Calculated properties

When the removal of one surface atom as Ge(g) on Ge(111), with one H on each top Ge atom, after adsorbing 0.8 O per nm² (1.25 nm² cell) is calculated with rev-vdW-DF2//r2SCAN+rVV10 (remark: not checked against measurements; an upper bound), the removal energy at the easiest site found, with any ligands taken from the surface is 5.41 eV.
When the removal of one surface atom as SiF(g) on initially bare 4H-SiC(11-20), after adsorbing 7.5 F per nm² (1.07 nm² cell) is calculated with HSE06//r2SCAN+rVV10 (remark: not checked against measurements; an upper bound), the removal energy at the easiest site found, with any ligands taken from the surface is 4.52 eV.
We ran rev-vdW-DF2//r2SCAN+rVV10 on the removal of one surface atom as SiBr2(g) on initially unpassivated, dimerized silicon (100) in the buckled p(2×2) structure, after taking up 5.1 HBr per nm² by adsorption (in-plane supercell area: 1.18 nm2) (remark: not checked against measurements; a rebuilt layer, which a real surface needn't reach; an upper bound) and found that its removal energy at the easiest site found, with any ligands taken from the surface is 1.72 eV.